Computed values

At the r2SCAN+rVV10 level, Ni3GaTe2 (space group R3m) shows an E_form of -0.30 eV/atom. According to DFT (r2SCAN), LuBi3O6 (space group Pc) has an E_form of -1.88 eV/atom. At the DFT (r2SCAN) level, TlPO3 (space group P-421c) shows an E_form of -1.97 eV/atom. At the hybrid DFT (HSE06) level, Ti2PoO6 (space group Pbcn) shows an E_form of -2.43 eV/atom. At the DFT (r2SCAN) level, KIr2As2 (space group I4/mmm) shows an E_form of -0.55 eV/atom. According to HSEsol, NaAg3Sc4S8 (space group R-3m) has an E_form of -1.54 eV/atom. According to hybrid DFT (HSE06), SnTa2O6 (space group Pbcn) has an E_form of -2.51 eV/atom. At the DFT-PBEsol level, Cs3Ag2 (space group C2/m) shows an E_form of 0.05 eV/atom. At the r2SCAN+rVV10 level, BeSe (space group P63mc) shows an E_form of -0.94 eV/atom. According to r2SCAN+rVV10, BaSrAuP (space group F-43m) has an E_form of -1.03 eV/atom. According to r2SCAN+rVV10, CsDySb2TeSe4 (space group Pnma) has an E_form of -1.02 eV/atom. At the r2SCAN+rVV10 level, In4AsSe (space group P-3m1) shows an E_form of -0.29 eV/atom.